DFT results

DFT-PBEsol gives Pt3Ni3GeSi5 in Pm a cell length a of 4.890 Å, a unit-cell parameter b of 3.340 Å, a c-axis length of 9.662 Å, a ρ of 10.25 g cm⁻³, an avg. NN distance rNN of 2.401 Å and a cell angle beta (conventional cell) of 90.17 degrees.
PET-MAD-S 1.6 (machine-learned potential) gives Zn6CN2Te in Pmn2_1 a compression modulus of 23 GPa.
MACE-MPA-0 (machine-learned potential) predicts that MnFePdNi5 in Amm2 (-3.6% uniaxial strain along [010], other dimensions held) has an energy relative to the unstrained structure of 13.74 meV atom⁻¹ and a longitudinal stress in uniaxial tension (+) or compression (−) of -10.59 GPa.
In experiments on SiO2 (crystalline silica) at ambient pressure, the density is 2.66 g/cm³. DFT-PBEsol gives SiO2 in I4/mmm (at 6 GPa) a cell length a of 8.813 Å, a c-axis length of 5.223 Å, a ρ of 1.968 g cm⁻³, an avg. NN distance rNN of 1.590 Å, a minimum first-shell distance around O of 1.587 Å and a longest O–X distance (X = first-shell neighbor) of 1.596 Å.
DFT-PBE gives a sheet of Mo2SSe3 (+0.75% biaxial strain in its plane) (remark: doubtful) an electron affinity of 4.31 eV.
DFT (r2SCAN) gives Na2H8AsPO10 in Pm (at 6 GPa) a volume per atom of 8.7 Å3/atom.
PBE0 gives LuNiBi in F-43m (on the lattice of LuNiSb) a computed smallest direct gap of 2.268 eV and a highest spin magnetic moment among all atomic sites of 0.000 μB.
When unstrained AlCu (C2/m) is measured, the band gap is 0 eV (metallic, no gap). DFT-PBE predicts that eta2-AlCu (+0.8% biaxial strain in the (100) plane) has a computed VBM–CBM gap of 0.00 eV.
PET-OMat-S (machine-learned potential) gives SbAuNiSn in P3m1 a softest optical mode frequency at q = 0 (negative if unstable) of 72.81 1/cm.
HSEsol predicts that Ba2HfCrO6 in P4/mmm has a highest spin magnetic moment among all atomic sites of 2.083 μB.
rev-vdW-DF2 predicts that CdSn3O4 in P4mm (on the lattice of CuSn3O4) has an avg. NN distance rNN of 2.207 Å and an avg. NN distance at the Cd site (4 neighbors) of 2.204 Å.
MACE-MPA-0 (machine-learned potential) predicts that Cu2ScGaO4 in P-3m1 has a C44 of 25.56 GPa, an isotropic Poisson ratio (VRH) of 0.344, a polycrystalline longitudinal sound velocity of 6.119 km/s, a vt (polycrystal) of 2.984 km/s and an elastic Debye temperature θD of 431.0 K.
hybrid DFT (HSE06) predicts that a sheet of SnSe2 (+3% biaxial strain in its plane) has a computed VBM–CBM gap of 1.61 eV.
DFT (r2SCAN) predicts that HgSn2 in Fm-3m has a volume per atom of 28.8 Å3/atom.
Experiment gives AlP (zincblende, F-43m) a Knoop hardness of 500 kgf/mm². DFT-PBE predicts that 2H-AlP has a C33 of 169.0 GPa, a C44 of 37.64 GPa, an isotropic Poisson ratio (VRH) of 0.267, an empirically predicted hardness HV of 6.894 GPa, a polycrystalline longitudinal sound velocity of 7.891 km/s and a vt (polycrystal) of 4.449 km/s.
DFT-PBE gives KLaZr2O6 in I-42m (+4.5% biaxial strain in the (100) plane) a harmonic average of the effective mass of holes over crystal directions of 1.351 mₑ.
DFT-PBE gives HfNi2Si2 in I4/mmm an electronic DOS in a window of about ±0.2 eV centered on the Fermi energy of 0.524 states/eV per atom, a Drude plasma energy ħω_p averaged over directions of 5.306 eV, a Drude ħω_p (ab-plane component) of 4.649 eV, a bare c-axis plasma frequency ωp,c of 6.423 eV, a (ρλ)_avg over directions of 9.872 10⁻¹⁶ Ω m² and a (ρλ)_ab of 11.89 10⁻¹⁶ Ω m².
DFT-PBEsol predicts that KLiTe in P4/nmm (+2% biaxial strain in the (001) plane, other dimensions held) has an energy relative to the unstrained structure of 3.680 meV atom⁻¹ and an average in-plane stress (tensile positive) of 0.940 GPa.
DFT-PBE predicts that BeCdZnS3 in P3m1 has a volume per atom of 20.0 Å3/atom.
DFT-PBEsol gives BaCu2S2 in I4/mmm a heat of formation of -1.01 eV/atom.
PBE0@PBE predicts that HgF2 in Fm-3m (at 2.5 GPa) has a computed smallest direct gap of 3.731 eV.
Measurements on unstrained Li3N (P6/mmm) find a refractive index of 2.12 (at 589 nm, only one index listed). DFT-PBEsol predicts that α-Li3N (+1% biaxial strain in the (0001) plane) (remark: doubtful) has a softest optical mode frequency at q = 0 (negative if unstable) of -78.94 1/cm, an orientationally averaged electronic relative permittivity εr,∞ of 5.980 and a long-wavelength refractive index n∞ averaged over polarisation directions of 2.446.
PBE0 gives ScInSn2Al2O8 in Pm (at 3 GPa) a computed VBM–CBM gap of 2.40 eV.
DFT (r2SCAN) predicts that TiMoNb3Ru5 in Pm (+3% uniaxial strain along [100]) has an electronic DOS in a window of about ±0.2 eV centered on the Fermi energy of 0.685 states/eV per atom.
DFT-PBEsol gives Co2SnWO7 in Cm a heat of formation of -1.35 eV/atom.
SevenNet-l3i5 (machine-learned potential) gives WMoGe2Si2 in Cm a compression modulus of 203 GPa.
HSE06@PBE gives a sheet of MoSSe (remark: doubtful) an IP of 6.11 eV.
DFT (LDA) predicts that HfGeO4 in P-42_1m has a harmonic average of the effective mass of holes over crystal directions of 1.919 mₑ.
PBE+D3(BJ) gives AlBNAs in P-6m2 (+1% biaxial strain in the (0001) plane) a harmonic average of the effective mass of holes over crystal directions of 1.012 mₑ, an energy relative to the unstrained structure of 4.928 meV atom⁻¹ and an average in-plane stress (tensile positive) of 5.148 GPa.
DFT-PBE gives Hf2ZrSiO8 in Cm a volume per atom of 13.0 Å3/atom.
WC gives RuNiGe2 in P4/mmm a softest optical mode frequency at q = 0 (negative if unstable) of 118.4 1/cm.
SevenNet-l3i5 (machine-learned potential) predicts that BC2P in Pmm2 (remark: doubtful: it relaxed to a cell whose proportions differ from the given one's by over 8%) has a softest optical mode frequency at q = 0 (negative if unstable) of 454.4 1/cm.